LDA predicts that a neutral H-site vacancy (11-fold site) in cotunnite-type CaH2 (48-atom host supercell, H-rich regime) (remark: doubtful: it includes the strain energy of another functional's geometry) has a formation energy E_f of 1.4 eV.
LDA predicts that ordered In0.5Sc0.25Al0.25N (space group #8) has a formation energy from the elements of -1.0 eV/atom.
LDA gives a sheet of 1T-VTe2 (space group P-3m1) (1 layer) a density of states N(E) averaged over approximately E_F ± 0.2 eV of 0.655 states/eV per atom, a spin polarization near E_F of -19.12 % and a maximum local spin moment of 0.836 μ_B.
r2SCAN predicts that the (0001) surface of LiZn3 (space group P63/mmc) (4.3 Å film) has a calculated band gap of 0.0 eV.
PBE predicts that a neutral Y-site vacancy (site 2 of 2) in AsClO4Y4 (space group #10) (30-atom simulation cell, with respect to the elemental phases) has a formation energy E_f of 5.9 eV.
MACE-MPA-0 (machine-learned potential) gives AlGaInO6Sc (space group #146) a C44 of 81.06 GPa, a highest Gamma-point phonon wavenumber of the calculated cell of 645.6 cm^-1, an enthalpy of mixing ΔH_mix from the R3 end members ScInGa2O6 and ScInAl2O6 of 0.881 meV per atom, a Poisson's ratio (Voigt–Reuss–Hill average) of 0.303, a polycrystalline longitudinal sound velocity of 7.391 km s⁻¹ and a S-wave velocity of the polycrystalline material of 3.931 km s⁻¹.
PBEsol predicts that the (010) surface of ZrTiSi2 (space group Pmc21) (5.1 Å film) has a specific surface energy of 2.5 J m-2.
LDA predicts that Sn3Si3Ge2 (space group P1) (remark: doubtful: it includes the strain energy of another functional's geometry) has an enthalpy of mixing ΔH_mix from the R3 end members Sn3Ge5 and Sn3Si5 of 8.009 meV per atom.
PBEsol predicts that AlMn2Ta(110) surface (space group #225) (thickness t = 4.2 Å) has a specific surface energy of 2.6 J m-2.
revPBE predicts that delta′-NTi2 has a density of states N(E) averaged over approximately E_F ± 0.4 eV of 0.472 states/eV per atom.
r2SCAN gives ordered HgS0.5Se0.5(11-20) surface (space group #156) (thickness t = 6.4 Å) an IP of 5.9 eV.
WC predicts that neutral As on the In site in ZB AsIn (32-atom host supercell, In-rich regime) (remark: doubtful: it includes the strain energy of another functional's geometry) has a formation energy E_f of 2.1 eV.
LDA gives an ultrathin sheet of tetragonal FeTe (space group #129) (thickness of 2 layers) a density of states N(E) averaged over approximately E_F ± 0.2 eV of 0.821 states/eV per atom, a spin polarization near E_F of -4.07 % and a maximum local spin moment of 1.904 μ_B.
LDA predicts that rock salt CHf(110) surface (space group #225) (thickness t = 14.5 Å) has a density of states N(E) averaged over approximately E_F ± 0.2 eV of 0.315 states/eV per atom.
r2SCAN gives Ti2Cu12AlNi (space group Fmm2) a formation energy from the elements of -0.1 eV/atom.
r2SCAN predicts that the (100) surface of SnGe (space group Pmna) (6.4 Å film, hydrogen-capped) has an IP of 4.7 eV.